First-principles data

trigonal CsSn6Te8 (space group No. 147), (21-30) facet
functional: r2SCAN+rVV10
surface formation energy: 0.34 J m⁻²

orthorhombic AgCd2InS4 (space group No. 31), (010) facet
functional: DFT (r2SCAN)
surface formation energy: 0.40 J m⁻²

monoclinic Cu2CdSiSeS3 (space group No. 8), (001) facet
functional: DFT (r2SCAN)
surface formation energy: 0.36 J m⁻²

tetragonal GdCo4B4 (space group No. 137), (001) facet
functional: DFT (r2SCAN)
surface formation energy: 2.20 J m⁻²

triclinic Sr6Nb2O11 (space group No. 1), (10-3) facet
functional: DFT (r2SCAN)
surface formation energy: 1.00 J m⁻²

kesterite Ag2ZnSnTe4, (101) facet
functional: DFT (r2SCAN)
surface formation energy: 0.28 J m⁻²

triclinic Hf3ZrO (space group No. 2), (10-1) facet
functional: DFT (r2SCAN)
surface formation energy: 2.07 J m⁻²

monoclinic Cu2In2SiS6 (space group No. 9), (110) facet
functional: r2SCAN+rVV10
surface formation energy: 0.57 J m⁻²

ScPtSi (space group Pnma), (101) surface
functional: DFT (r2SCAN)
surface formation energy: 1.52 J m⁻²

Ag2GaBS4 (space group I-4), (101) surface
functional: DFT (r2SCAN)
surface formation energy: 0.36 J m⁻²

MgRu2Sb (space group Fm-3m), (331) surface
functional: DFT (r2SCAN)
surface formation energy: 1.91 J m⁻²

Ga4SnSb2Se (space group I-4), (211) surface
functional: r2SCAN+rVV10
surface formation energy: 0.68 J m⁻²

Be2SiO4 (space group R-3), (01-12) surface
functional: DFT (r2SCAN)
surface formation energy: 1.43 J m⁻²

orthorhombic BaCdO2 (space group No. 62), (101) facet
functional: DFT (r2SCAN)
surface formation energy: 0.78 J m⁻²

Nd2(CN2)3 (space group C2/m), (100) surface
functional: r2SCAN+rVV10
surface formation energy: 0.62 J m⁻²

orthorhombic Sr7In3N2 (space group No. 65), (110) facet
functional: DFT (r2SCAN)
surface formation energy: 0.61 J m⁻²

orthorhombic K3AuTe (space group No. 62), (121) facet
functional: DFT (r2SCAN)
remark: perhaps lowered by a distortion
surface formation energy: 0.19 J m⁻²

trigonal TiMoAs2 (space group No. 164), (20-21) facet
functional: DFT (r2SCAN)
surface formation energy: 1.43 J m⁻²

CaLuHg6 (space group P-6m2), (0001) surface
functional: DFT (r2SCAN)
surface formation energy: 0.62 J m⁻²

monoclinic Rb4RuO5 (space group No. 5), (110) facet
functional: DFT (r2SCAN)
surface formation energy: 0.26 J m⁻²

tetragonal Cu6CdFe2Sn3S12 (space group No. 82), (112) facet
functional: DFT (r2SCAN)
remark: may be polar
surface formation energy: 0.49 J m⁻²

tetragonal CaSnO3 (space group No. 140), (110) facet
functional: DFT (r2SCAN)
surface formation energy: 1.25 J m⁻²

cubic Ti3Cu3O (space group No. 227), (110) facet
functional: DFT (r2SCAN)
surface formation energy: 1.96 J m⁻²

YGe3 (space group Cmcm), (150) surface
functional: DFT (r2SCAN)
surface formation energy: 0.96 J m⁻²